First-principles data

wurtzite GaN [P63mc], Mn on Ga's site next to interstitial N, charge +1, spin 2, about Cs symmetry, nucleus: Ga with 4 N at 1.94 to 1.97 Å, 3.16 Å from the atom with the most spin, mean of 2 alike by r2SCAN on HSE06 geometries (remark: a state with opposed spins is lower; not HSE06's ground state; the sign means little, as η is near 1) => ⁶⁹Ga quadrupole coupling constant 6.90 MHz
substitutionally doped 2H-MoTe₂ (P63/mmc, V on Mo, site fraction 12.5%, N_V = 1.6×10²¹ cm⁻³), layered bulk, neutral dopants in a periodic supercell, undoped r2SCAN+rVV10 lattice parameters, without SOC by r2SCAN on r2SCAN+rVV10 geometries (remark: not checked against measurements) => Fermi level depth below the valence band maximum (undoped host, rigid-band approximation, same hole concentration) 0.226 eV, DOS at the Fermi level in the rigid-band approximation (undoped host, same hole density) 2.1e+22 per eV per cm³
a-InGaZnO (In:Ga:Zn = 4:1:1), O atom (bonded to 1 In, 1 Ga and 1 Zn; to 2 In, 1 Ga and 1 Zn without the defect; 2.54 Å from the defect) at an O vacancy with one H 4.0 Å away (charge -1; as H on metal; the missing O was bonded to 4 In; the metals nearest to the vacant site are In at 1.7 Å, In at 1.9 Å, In at 2.0 Å, Zn at 3.7 Å and Ga at 3.8 Å) by r2SCAN (remark: not checked against measurements; a learned potential made the glass; metals trap two of the electrons, and in HSE06 such forms are almost never as stable as charge +1; without the cell's charged background, about 0.2 eV higher per unit of positive charge; with the core hole its sign may differ) => O 1s BE shift (initial state only) vs. mean O BE of the defect-free film -0.15 eV, defect-induced initial-state shift in the O 1s binding energy of the same atom -0.14 eV
α-cristobalite SiO2(101) with 4.9 single silanols per nm², band of the Si-O stretch of O bonded to Hf and Si (mixed with the Hf-O stretch of O bonded to Hf and Si; one mode per cell) at the reacting site before the step O-HfCl3* + iPrOH → O-HfCl2(OiPr)* + HCl (earlier: HfCl4 binds at O-H and loses Cl as HCl), 1.6 nm² cell by PBEsol (remark: such values missed their lab check in r2SCAN+rVV10) => harm. freq. 1009 cm-1